## freestanding (-111)-oriented monoclinic Hf0.5Zr0.5O2 (P21/c) thin film with a thickness of 3 cation layers, Hf/Zr/Hf/Zr plane sequence, bare faces
r2SCAN+rVV10 results
remark: the same calculation in HSE06 missed its lab check; the k-mesh can miss a band edge
ionization energy (IE) from the bulk VBM to the mean vacuum level of the two faces: 7.21 eV

## freestanding HfO2 membrane with (101) faces and 5 cation layers, derived from the tetragonal P42/nmc polymorph, indices w.r.t. 3.6×3.6×5.2 Å cell, O swapped for 2 F on both sides, 2× per side per 45 Å²
one-shot HSE06 on r2SCAN+rVV10 orbitals and geometries results
remark: not checked against measurements; it may have no barrier to the lower form; only metastable; the k-mesh can miss a band edge
ionisation potential averaged over the two faces: 9.98 eV
electron affinity referenced to the mean vacuum level of the two surfaces: 3.37 eV
theoretical E_gap (counting any surface states): 6.6 eV

## freestanding ZrO2 membrane with (110) faces and 6 cation layers, derived from the tetragonal P42/nmc polymorph, orientation given for a 3.6 × 3.6 × 5.2 Å bulk cell, excess oxygen bound as peroxide, 2 O per 26 Å² cell on each surface
HSE06 on r2SCAN+rVV10 geometries results
remark: this method missed its lab check; the k-mesh can miss a band edge
ionization energy (IE) from the bulk VBM to the mean vacuum level of the two faces: 9.20 eV